First-principles data

Task: estimate the PET-OMat-S (machine-learned potential) result for NbHfCN (space group R3m) (remark: without LO-TO splitting).
Answer: highest optical phonon frequency at Γ 623 cm^-1

Q: What does PBEsol give for Ni6FeSb (space group Cmmm) (remark: without LO-TO splitting)?
A: The highest optical phonon frequency at Γ is 294 cm^-1.

Q: What does PBEsol give for dicopper trioxide (space group Fdd2) (remark: without LO-TO splitting)?
A: The highest optical phonon frequency at Γ is 625 cm^-1.

Q: What does MACE-MPA-0+D3(BJ) (machine-learned potential) give for Li₂H₆PtO₆ (space group P3̄) ((0001) in-plane biaxial strain of -0.75%) (remark: without LO-TO splitting)?
A: The highest optical phonon frequency at Γ is 3299 cm^-1.

Q: What does HSE06 give for the Ta-Rh-Ni compound TaRhNi (space group P6₃/mmc) (remark: without LO-TO splitting)?
A: The highest optical phonon frequency at Γ is 276 cm^-1.

Task: estimate the AM05 result for Cs3As (space group Fm-3m) (remark: without LO-TO splitting).
Answer: highest optical phonon frequency at Γ 77 cm^-1

Task: estimate the PBEsol result for germanium carbide (space group R3̄m) ((0001) in-plane biaxial strain of -0.5%) (remark: without LO-TO splitting).
Answer: highest optical phonon frequency at Γ 956 cm^-1

Task: estimate the PET-MAD-S 1.6 (machine-learned potential) result for ordered AlP₀.₈Sb₀.₂ (space group R3m) (remark: without LO-TO splitting).
Answer: highest optical phonon frequency at Γ 462 cm^-1